Calculated properties

Task: estimate the r²SCAN result for CaMgRb2Sb2 (P-4m2) (-1% uniaxial strain along [001]).
Answer: average volume per atom 37.4 Å³/atom

Task: estimate the DD-PBE0 result for Al4CdSb4Se (R3m).
Answer: computed electronic band gap 1.27 eV

Task: estimate the LDA result for FeNiPd (Imm2).
Answer: average DOS within approximately ±0.2 eV of the Fermi level 0.746 states/eV per atom, average band velocity magnitude at E_F 3.653 10⁵ m/s, spin polarisation in the vicinity of the Fermi level -56.57 % and largest single-site spin moment (m_max) 2.782 μ_B

Task: estimate the optPBE-vdW result for Ga2In2PSb3 (P3m1).
Answer: average volume per atom 31.3 Å³/atom

Task: estimate the PBEsol result for Mn3STe2 (P3m1).
Answer: average volume per atom 26.8 Å³/atom

Task: estimate the PBEsol result for MgPb3S3Se (R3m) (+4.5% biaxial strain in the (0001) plane).
Answer: average volume per atom 25.3 Å³/atom

Q: What does HSEsol give for Ba2CdZnO2S2 (P3m1)?
A: The computed smallest valence-to-conduction band gap at the same k-point is 3.128 eV.

Task: estimate the HSE06 result for lithium trisilicate (Pbcm) (+1.6% uniaxial strain along [100]).
Answer: longest O–neighbour distance in the first coordination sphere 1.657 angstrom and mean transverse normal strain -0.392 %

Task: estimate the WC result for cubic Laves phase Co2Ta (remark: doubtful: it includes the strain energy of another functional's geometry).
Answer: E_f -0.25 eV atom⁻¹

Q: What does PBEsol give for BCa2FO3 (R-3c)?
A: The minimum optical phonon frequency ω_min at the Γ point (imaginary modes negative) is 22.05 cm-1.

Task: estimate the PBEsol result for CeNiSi (P6_3/mmc) (on the lattice of CeNiGe) (remark: doubtful: the gap is so narrow that the bands may be crossed or inverted).
Answer: computed electronic band gap 0.04 eV

Task: estimate the HSE06 result for AgC2N3 (Pnma).
Answer: computed electronic band gap 4.76 eV

Q: What does r²SCAN give for Co4NiCu3 (R-3m)?
A: The a-axis length is 4.986 angstrom, the cell parameter along the c axis is 12.30 angstrom, the density ρ is 9.125 g/cm^3 and the nearest-neighbor distance averaged over all atoms is 2.493 angstrom.

Q: What does PET-MAD-S 1.6 (machine-learned potential) give for Fr2H4Ni (I4/mmm) (on the lattice of Fr2PtH4)?
A: The shear modulus (VRH average) is 4.85 GPa, the modulus of elasticity (Hill average) is 12.33 GPa, the C11 is 13.08 GPa, the C12 is 8.19 GPa, the C13 is 3.14 GPa and the C33 is 27.45 GPa.

Task: estimate the HSE06 result for Ge3SeSn2Te4 (Imm2).
Answer: average volume per atom 28.7 Å³/atom

Task: estimate the PBEsol result for InNZr3 (Pm-3m) (-1% uniaxial strain along [001]) (remark: doubtful).
Answer: E_strained − E_unstrained -0.373 meV/atom

Q: What does LDA give for CoV (Pm-3m)?
A: The average volume per atom is 11.3 Å³/atom.

Q: What does r²SCAN give for Ca2N2S (C2/c) (at 2 GPa)?
A: The a-axis length is 13.61 angstrom, the unit-cell parameter b is 3.869 angstrom, the cell parameter along the c axis is 6.679 angstrom, the density ρ is 2.749 g/cm^3, the nearest-neighbor distance averaged over all atoms is 1.983 angstrom and the shortest N–X distance (X in the first shell) is 1.240 angstrom.

Q: What does r²SCAN give for Al2Co3Ga2 (R-3m)?
A: The E_f is -0.33 eV atom⁻¹.

Q: What does SevenNet-l3i5 (machine-learned potential) give for Ag3Al2Cu (Amm2)?
A: The minimum optical phonon frequency ω_min at the Γ point (imaginary modes negative) is 37.20 cm-1.

Q: What does PBEsol give for Bi2CuK5 (R-3m)?
A: The computed smallest valence-to-conduction band gap at the same k-point is 0.505 eV.

Q: What does MACE-MPA-0 (machine-learned potential) give for As3Mg2PSn2 (Cc)?
A: The bulk elastic modulus is 49 GPa.

Q: What does BEEF-vdW give for TiMo4Al (C2/m)?
A: The average DOS within approximately ±0.2 eV of the Fermi level is 0.828 states/eV per atom.

Task: estimate the r²SCAN result for AgF6Zr (Fm-3m).
Answer: computed electronic band gap 0.00 eV